Calculated properties

Formula	Symmetry	Functional	Result
ClO2NbF6	Pmmn, orthorhombic	r²SCAN+rVV10	electrons per atom (filled shells, F 2p) 5.5; band centre from the valence band top (filled shells, F 2p) -1.38 eV
Rh2BaB2N	I4/mmm, tetragonal	r2SCAN	electrons per atom (filled shells, N 2p) 4.2; band centre from the Fermi level (filled shells, N 2p) -4.79 eV
Ir6SrSi4	P-6m2, hexagonal	r2SCAN	electrons per atom (filled shells, Ir 5d) 8.1; band centre from the Fermi level (filled shells, Ir 5d) -3.35 eV; electrons per atom (filled shells, Si 3p) 2.8; band centre from the Fermi level (filled shells, Si 3p) -4.82 eV
C12H7N2O7Pr	Cc, monoclinic	r²SCAN+rVV10	electrons per atom (filled shells, N 2p) 3.5; band centre from the valence band top (filled shells, N 2p) -4.33 eV; electrons per atom (filled shells, H 1s) 0.5; band centre from the valence band top (filled shells, H 1s) -6.55 eV
In2AgIr2Mg5	P4/mbm, tetragonal	r2SCAN	electrons per atom (filled shells, In 5p) 2.9; band centre from the Fermi level (filled shells, In 5p) -3.06 eV
V3AlO6	C2, monoclinic	r²SCAN+U	electrons per atom (filled shells, Al 3p) 0.6; band centre from the valence band top (filled shells, Al 3p) -6.49 eV; electrons per atom (filled shells, V 3d) 3.2; band centre from the valence band top (filled shells, V 3d) -2.88 eV; electrons per atom (filled shells, O 2p) 5.0; band centre from the valence band top (filled shells, O 2p) -5.08 eV
CaBaSi2	Pmc21, orthorhombic	r2SCAN	electrons per atom (filled shells, Ba 5p) 6.0; band centre from the Fermi level (filled shells, Ba 5p) -13.93 eV; electrons per atom (filled shells, Si 3p) 3.6; band centre from the Fermi level (filled shells, Si 3p) -2.63 eV
HfCrGe	I4/mmm	r2SCAN	electrons per atom (filled shells, Hf 5d) 3.1; band centre from the Fermi level (filled shells, Hf 5d) -2.37 eV; electrons per atom (filled shells, Cr 3d) 5.0; band centre from the Fermi level (filled shells, Cr 3d) -2.34 eV; electrons per atom (filled shells, Ge 4s) 1.3; band centre from the Fermi level (filled shells, Ge 4s) -9.58 eV
SnPdAg2F8	P-1, triclinic	r2SCAN	electrons per atom (filled shells, Sn 5p) 0.7; band centre from the valence band top (filled shells, Sn 5p) -6.18 eV; electrons per atom (filled shells, F 2p) 5.6; band centre from the valence band top (filled shells, F 2p) -4.70 eV
C11H9NO2	P-1, triclinic	r²SCAN+rVV10	electrons per atom (filled shells, C 2p) 2.7; band centre from the valence band top (filled shells, C 2p) -5.07 eV; electrons per atom (filled shells, H 1s) 0.7; band centre from the valence band top (filled shells, H 1s) -5.62 eV; electrons per atom (filled shells, O 2p) 4.5; band centre from the valence band top (filled shells, O 2p) -4.71 eV
Ca3SrSi2	Pmc21, orthorhombic	r2SCAN	electrons per atom (filled shells, Si 3p) 4.4; band centre from the valence band top (filled shells, Si 3p) -0.99 eV
YNiGa3	Pnma	r2SCAN	electrons per atom (filled shells, Y 4d) 2.2; band centre from the Fermi level (filled shells, Y 4d) -2.35 eV; electrons per atom (filled shells, Ni 3d) 8.9; band centre from the Fermi level (filled shells, Ni 3d) -2.23 eV; electrons per atom (filled shells, Ga 4s) 1.1; band centre from the Fermi level (filled shells, Ga 4s) -6.58 eV
SnRhCa	P-62m, hexagonal	r2SCAN	electrons per atom (filled shells, Rh 4d) 8.7; band centre from the Fermi level (filled shells, Rh 4d) -2.00 eV; electrons per atom (filled shells, Sn 5s) 1.5; band centre from the Fermi level (filled shells, Sn 5s) -7.55 eV; electrons per atom (filled shells, Sn 5p) 3.0; band centre from the Fermi level (filled shells, Sn 5p) -2.80 eV
IrSr2O4	I4/mmm, tetragonal	r2SCAN	electrons per atom (filled shells, Ir 5d) 6.7; band centre from the Fermi level (filled shells, Ir 5d) -4.09 eV; electrons per atom (filled shells, O 2p) 5.1; band centre from the Fermi level (filled shells, O 2p) -4.01 eV
Ga2Zn2YLa2	R-3m, rhombohedral	r2SCAN	electrons per atom (filled shells, La 5d) 2.5; band centre from the Fermi level (filled shells, La 5d) -1.91 eV; electrons per atom (filled shells, La 4f) 0.2; band centre from the Fermi level (filled shells, La 4f) -1.09 eV; electrons per atom (filled shells, Y 4d) 2.2; band centre from the Fermi level (filled shells, Y 4d) -2.19 eV
AgTlTe3	C2/c, monoclinic	r²SCAN+rVV10	electrons per atom (filled shells, Tl 6s) 1.9; band centre from the valence band top (filled shells, Tl 6s) -5.19 eV; electrons per atom (filled shells, Tl 6p) 1.2; electrons per atom (filled shells, Ag 4d) 9.8; band centre from the valence band top (filled shells, Ag 4d) -4.39 eV; electrons per atom (filled shells, Te 5s) 1.9
Bi3Te2Se	P-3m1, trigonal	r²SCAN+rVV10	electrons per atom (filled shells, Bi 6s) 1.9; band centre from the Fermi level (filled shells, Bi 6s) -11.09 eV; electrons per atom (filled shells, Bi 6p) 2.7; electrons per atom (filled shells, Te 5s) 1.9; band centre from the Fermi level (filled shells, Te 5s) -11.43 eV; electrons per atom (filled shells, Te 5p) 4.4
CrCoCuF6	P-31c, trigonal	r²SCAN+U	electrons per atom (filled shells, F 2p) 5.7; band centre from the valence band top (filled shells, F 2p) -7.04 eV
Al3Pr2Ge4	Cmce, orthorhombic	r2SCAN	electrons per atom (filled shells, Pr 5d) 2.3; band centre from the Fermi level (filled shells, Pr 5d) -3.18 eV; electrons per atom (filled shells, Al 3p) 1.9; band centre from the Fermi level (filled shells, Al 3p) -4.94 eV; electrons per atom (filled shells, Ge 4s) 1.4; band centre from the Fermi level (filled shells, Ge 4s) -8.79 eV
InPtRhMn	I-4m2, tetragonal	r2SCAN	electrons per atom (filled shells, Mn 3d) 5.4; band centre from the Fermi level (filled shells, Mn 3d) -3.31 eV; electrons per atom (filled shells, Rh 4d) 8.5; band centre from the Fermi level (filled shells, Rh 4d) -2.34 eV; electrons per atom (filled shells, Pt 5d) 9.1; band centre from the Fermi level (filled shells, Pt 5d) -3.68 eV
Sc5Cu3	P4/mmm	r2SCAN	electrons per atom (filled shells, Sc 3d) 1.9; band centre from the Fermi level (filled shells, Sc 3d) -1.49 eV; electrons per atom (filled shells, Cu 3d) 9.7; band centre from the Fermi level (filled shells, Cu 3d) -3.39 eV
Rh6LaSb4	P-6m2, hexagonal	r2SCAN	electrons per atom (filled shells, La 5d) 2.2; band centre from the Fermi level (filled shells, La 5d) -3.05 eV; electrons per atom (filled shells, La 4f) 0.2; band centre from the Fermi level (filled shells, La 4f) -2.10 eV; electrons per atom (filled shells, Rh 4d) 8.5; band centre from the Fermi level (filled shells, Rh 4d) -2.65 eV
PdAu	Pmma	r2SCAN	electrons per atom (filled shells, Pd 4d) 9.4; band centre from the Fermi level (filled shells, Pd 4d) -1.96 eV; electrons per atom (filled shells, Au 5d) 9.7; band centre from the Fermi level (filled shells, Au 5d) -3.87 eV
Ir8Y3Ca	R3m, rhombohedral	r2SCAN	electrons per atom (filled shells, Y 4d) 2.1; band centre from the Fermi level (filled shells, Y 4d) -2.94 eV; electrons per atom (filled shells, Ir 5d) 8.0; band centre from the Fermi level (filled shells, Ir 5d) -2.95 eV